Calculated properties

RaAs2O6 [P-31m] was studied in TASK, where its calculated smallest direct gap equals 5.356 eV. GaSc2P [Cmcm, No. 63] (biaxially strained by +0.5% in the (001) plane) was studied in PBEsol (remark: without LO-TO splitting), where its highest zone-center phonon equals 370 cm⁻¹. Within LDA, RuMnSrAs2 [F222, No. 22] (remark: not the ground state) is found to have a density of states within about 0.4 eV of the Fermi level of 0.721 states/eV per atom and a largest spin moment on one atom of 2.027 μB. Co2MnSn [Fm-3m] was studied in PET-OMat-S (machine-learned potential) (remark: without LO-TO splitting), where its highest zone-center phonon equals 241 cm⁻¹. SnNiAuIn [P3m1, No. 156] (biaxially strained by +0.75% in the (11-20) plane) was studied in r2SCAN+rVV10, where its volume equals 19.4 Å³ per atom. Within PBEsol, CuGaZn [P4/nmm] is found to have a phonon-limited resistivity at 300 K of 6.1 μΩ cm. Rh2Hf2AsP [P-4m2, No. 115] was studied in MS2 (remark: doubtful: it includes the strain energy of another functional's geometry), where its formation energy equals -0.93 eV per atom. Sn4Zn3MgAs8 [P1, No. 1] was studied in r2SCAN+rVV10, where its volume equals 25.6 Å³ per atom. SnTiSr2O6 [I4/m, No. 87] was studied in r2SCAN+rVV10, where its formation energy equals -3.04 eV per atom. Within PBEsol, TiGaTa2C4 [P2/m] is found to have a bulk modulus of 274 GPa. B4N2PAs [R3m, No. 160] (uniaxial [0001] strain of -0.5%) was studied in PET-MAD-S 1.6 (machine-learned potential), where its energy relative to the unstrained cell equals 0.401 meV/atom and its uniaxial stress, positive in tension equals -2.854 GPa. monoclinic Cu2GeS3 (uniaxial [001] strain of +1.6%) was studied in r2SCAN+D3(BJ), where its energy relative to the unstrained cell equals 1.383 meV/atom and its uniaxial stress, positive in tension equals 1.547 GPa.